transition-state theory on rev-vdW-DF2//r2SCAN+rVV10 gives the etch step (*O)3SiF + H(g) → (*O)2SiF• + *OH (H• breaking the Si-O back bond, from the O side) on a-SiO2 surface, OH coverage 4.1 nm⁻² (at a site where one Si atom starts bonded to F at 1.58, O at 1.60, O at 1.61, O at 1.63 Å, 1.45 nm² cell) (remark: r2SCAN+rVV10 missed its lab check on barriers; one patch of a glass that a learned potential made; one site of one small amorphous model; semilocal DFT tends to lower or remove radicals' barriers; the reference surface relaxed to a lower form; the surface is metastable, as it has a lower form) a log10(rate/s⁻¹) per free site, from the gas at 1 Torr and 25 °C of -12.8, a log10(rate/s⁻¹) per free site, from the gas at 1 Torr and 250 °C of -5.0 and a log10(rate/s⁻¹) per free site, from the gas at 1 Torr and 600 °C of -0.8.
transition-state theory on ωB97M-V//r2SCAN+rVV10 predicts that the reaction H2O(g) → OH* + H* (dissociative adsorption; OH goes to the Si atom and H to the Ge atom) at the two atoms of one dimer (bare Si and bare Ge) on hydrogen-passivated (2×1) reconstruction of the silicon (001) surface, outside the reaction site (2.36 nm² cell) (remark: r2SCAN+rVV10 missed its lab check on barriers) has a log10(rate/s⁻¹) per free site from the gas at 1 Torr, 600 °C of 4.5, a log10(rate/s⁻¹) per free site from the gas at 1 Torr, 800 °C of 4.2, a log10(rate/s⁻¹) per free site from the gas at 1 Torr, 1000 °C of 4.0, a log10 k (s⁻¹) for barrier crossing from the adsorbed state, 400 °C of 9.5, a log10 k (s⁻¹) for barrier crossing from the adsorbed state, 600 °C of 10.1 and a log10 k (s⁻¹) for barrier crossing from the adsorbed state, 800 °C of 10.6.
transition-state theory on rev-vdW-DF2//r2SCAN+rVV10 predicts that the reaction SiHCl3(g) → SiHCl2* + Cl* (dissociative adsorption; the two halves go to the two atoms of one dimer) at whichever two nearby dimer atoms give the lowest path (bare Ge and bare Ge) on clean Ge(001)-(2×1) surface, εxx = εyy = −3.0% (2.41 nm² cell) (remark: r2SCAN+rVV10 missed its lab check on barriers) has a log10(rate/s⁻¹) per free site from the gas at 1 Torr, 300 °C of -0.6, a log10(rate/s⁻¹) per free site from the gas at 1 Torr, 400 °C of -0.4, a log10(rate/s⁻¹) per free site from the gas at 1 Torr, 500 °C of -0.2, a log10 k (s⁻¹) for barrier crossing from the adsorbed state, 300 °C of 7.9, a log10 k (s⁻¹) for barrier crossing from the adsorbed state, 400 °C of 8.4 and a log10 k (s⁻¹) for barrier crossing from the adsorbed state, 500 °C of 8.8.
transition-state theory on RPBE//r2SCAN+rVV10 predicts that the reaction Si2H6(g) → Si2H5* + H* (dissociative adsorption) at the two atoms of one dimer (bare Si and bare Si) on clean Si(001)-(2×1) surface, εxx = εyy = +3.0% (2.51 nm² cell) (remark: r2SCAN+rVV10 missed its lab check on barriers) has a log10(rate/s⁻¹) per free site from the gas at 1 Torr, 400 °C of -0.1, a log10(rate/s⁻¹) per free site from the gas at 1 Torr, 600 °C of 0.3, a log10(rate/s⁻¹) per free site from the gas at 1 Torr, 800 °C of 0.6 and a log10(rate/s⁻¹) per free site from the gas at 1 Torr, 1000 °C of 0.8.
transition-state theory on HSE06-D3(BJ)//r2SCAN+rVV10 with a ωB97M-V cluster correction predicts that the reaction N-SiH2(NEt2)* + NH2 → N-SiH(NEt2)* + NH3 (hydrogen abstraction by a radical; following N-H* + SiH2(NEt2)2 → N-SiH2(NEt2)* + HNEt2; the grafted Si is bonded to one NH of the surface) on (0001)-oriented beta-Si3N4 with surface concentrations of 6.0 NH2/nm2 and 6.0 NH/nm2 (1.50 nm² cell) (remark: not checked against measurements) has a log10(r/s⁻¹) per free site from the gas at 1 Torr and 100 °C of 3.6, a log10(r/s⁻¹) per free site from the gas at 1 Torr and 200 °C of 3.6, a log10(r/s⁻¹) per free site from the gas at 1 Torr and 300 °C of 3.6, a log10(r/s⁻¹) per free site from the gas at 1 Torr and 400 °C of 3.6, a log10 k for the surface reaction of the adsorbed reactant (k in s⁻¹, 100 °C) of 9.7 and a log10 k for the surface reaction of the adsorbed reactant (k in s⁻¹, 200 °C) of 10.1.
transition-state theory on RPBE//r2SCAN+rVV10 gives the reaction Al(CH3)3(g) → Al(CH3)2* + CH3* (dissociative adsorption; Al(CH3)2 goes to the P atom and CH3 to the In atom) at two bonded surface atoms (bare In and bare P) on clean InP(110) (1.47 nm² cell) (remark: r2SCAN+rVV10 missed its lab check on barriers) a log10(r/s⁻¹) per free site from the gas at 1 Torr and 700 °C of 0.1.
transition-state theory on RPBE//r2SCAN+rVV10 predicts that the etch step *ZnBr + HBr(g) → *ZnBr-Br + H (on 1 O) (HBr splitting its H-Br bond; once the site has reacted with 1 HBr) on clean a-InGaZnO4 surface (at a site with one Zn that starts bonded to O at 1.95, O at 2.03, O at 2.04 and Br at 2.41 Å, 1.16 nm² cell) (remark: not checked against measurements; a barrierless path may exist; one patch of a glass that a learned potential made) has a log10(r/s⁻¹) for barrier crossing per vacant site from the gas at 1 Torr and 600 °C of 1.1.
transition-state theory on RPBE//r2SCAN+rVV10 gives the reaction GeH4(g) + H* → GeH3* + H2(g) (exchange with a surface group; the molecule's H atom bonds to the surface group's H atom, and the rest of the molecule stays on the surface) at a surface Ga atom on hydrogen-terminated GaN(0001) surface (H on three top atoms in four, 1.05 nm² cell) (remark: not checked against measurements) a log10(rate/s⁻¹) per free site from the gas at 1 Torr, 700 °C of -3.9, a log10(rate/s⁻¹) per free site from the gas at 1 Torr, 900 °C of -2.5 and a log10(rate/s⁻¹) per free site from the gas at 1 Torr, 1100 °C of -1.5.